HSE06 run on zinc-blende GaAs in F-43m, As on Ga's site, charge +1, spin 1/2, about Td symmetry, nucleus: As with 4 Ga at 2.45 to 2.46 Å, 3.94 Å from the atom with the most spin, mean of 12 alike (remark: the isotropic part lacks core polarization; in a test radical the isotropic part was over 25% off the all-electron value) finished: isotropic part of the ⁷⁵As hyperfine interaction = 21.5 MHz, axial hyperfine interaction parameter b for ⁷⁵As (where A∥ = a + 2b) = 3.09 MHz